DFT results

CaVF6 (C2/m)
functional: r²SCAN+U
quadrupole coupling size (V): 14.4 MHz
highest NQR line (V): 3.08 MHz

zinc telluride (Cmcm)
functional: r²SCAN+rVV10
states at the Fermi level per eV per atom of its element (Zn 3d): 0.012
states at the Fermi level per eV per atom of its element (Te 5s): 0.004
states at the Fermi level per eV per atom of its element (Te 5p): 0.40

LaNiSb₂ (I4/mmm)
functional: r2SCAN
interband ε2 (0.5 eV): 60
interband ε2 (0.75 eV): 41
interband ε2 (1 eV): 25
interband ε2 (1.25 eV): 17
interband ε2 (1.5 eV): 15
interband ε2 (2 eV): 12

Ba3Pd4Cu4 (I-43m)
functional: r2SCAN
plasma frequency: 1.36 eV
rms Fermi velocity: 3.48 ×10⁵ m/s
resistivity times mean free path: 104 ×10⁻¹⁶ Ω m²

Zn₇In₆ (R-3m)
functional: r2SCAN
permittivity at 633 nm (ε1): -34
permittivity at 633 nm (ε2): 29

MgRu₃Si₂ (P4/mmm)
functional: r2SCAN
permittivity at 633 nm (ε1): 3.0
permittivity at 633 nm (ε2): 8.0

YPt₂B₂ (C2/c)
functional: r2SCAN
plasma frequency: 3.31 eV
rms Fermi velocity: 3.90 ×10⁵ m/s
resistivity times mean free path: 19.5 ×10⁻¹⁶ Ω m²
lowest plasma frequency: 2.46 eV
highest plasma frequency: 4.02 eV
resistivity times mean free path along best axis: 14.9 ×10⁻¹⁶ Ω m²

Y2WO6 (P212121)
functional: r2SCAN
energy above hull: 25 meV/atom
cohesive energy: 6.99 eV/atom
density: 6.51 g/cm³
formation energy with spin-orbit coupling: -3.290 eV/atom
experiment: Y2WO6 (P2/c): formation enthalpy -2929 kJ/mol; Y2WO6 (P21/m): density 6630 kg/m³, or 6.63 g/cm³

Sr₃GaO (Pm-3m)
functional: r²SCAN+rVV10
mean Bader charge (Sr): 1.29 e
mean Bader charge (Ga): -2.31 e
mean Bader charge (O): -1.56 e

TlHSeO3 (P-1)
functional: r2SCAN
electron effective mass: 0.70 m_e

Hf₂FeCoIr₂In₂ (P-4m2), 193Ir Mössbauer resonance
functional: r2SCAN
mean isomer shift against Ir metal: 0.52 mm/s

V2Ni9Pt (P4/mmm)
functional: r2SCAN
volume: 11 Å³/atom

Sr₂Pt₄Si₃Sb (P-4m2)
functional: r2SCAN
mean Bader charge (Sr): 1.42 e
mean Bader charge (Pt): -1.32 e
mean Bader charge (Si): 0.67 e
mean Bader charge (Sb): 0.42 e

C₁₇H₁₂N₂O₄ (P-1)
functional: r²SCAN+rVV10
electrons per atom (filled shells, N 2p): 2.7
band centre from the valence band top (filled shells, N 2p): -5.05 eV

ThCoSb (F-43m)
functional: r2SCAN
elastic constant (C11): 256 GPa
elastic constant (C12): 47.2 GPa
elastic constant (C44): 30.4 GPa

4H-lead iodide
functional: r²SCAN shifted to the HSE06 gap + SOC
refractive index at 589 nm (across c): 3.07
refractive index at 589 nm (along c): 2.81
experiment: PbI2 (P-3m1): refractive index 2.8 (at 589 nm, in the basal plane), refractive index 2.13 (at 589 nm, along c)

Nb₃Mo(PO₄)₆ (R3)
functional: r²SCAN+U
electron mass (in the ab plane): 6.7 m_e
electron mass (along c): 7.2 m_e

AgCoCl₃ (C2/c)
functional: r²SCAN+U+rVV10
formation energy: -0.8 eV/atom

AuInP₂ (C2/m)
functional: r2SCAN
computed band gap with spin-orbit coupling: 0.00 eV

InBrCl₂ (P-1)
functional: r²SCAN+rVV10
electrons per atom (filled shells, In 5s): 0.8
band centre from the valence band top (filled shells, In 5s): -5.61 eV
electrons per atom (filled shells, In 5p): 1.4
electrons per atom (filled shells, Br 4p): 5.3
band centre from the valence band top (filled shells, Br 4p): -1.01 eV
electrons per atom (filled shells, Cl 3p): 5.4

CaIrGaSn (C2/m)
functional: HSE06
computed band gap: 0.0 eV

Tl₃TbBi₂Se₆ (C2/m)
functional: r²SCAN+rVV10 shifted to the HSE06 gap
refractive index at long wavelengths: 3.47
electronic permittivity: 12.0
refractive index at 589 nm: 4.56
birefringence at long wavelengths: 0.070
birefringence at 589 nm: 0.218
onset of direct absorption at 1 per μm: 1.87 eV

ScMg₂Pd₂Ga (Pmc2₁)
functional: r2SCAN
resistivity times mean free path along worst axis: 23.2 ×10⁻¹⁶ Ω m²

Y5Ru (C2/m)
functional: r2SCAN
bulk modulus: 48 GPa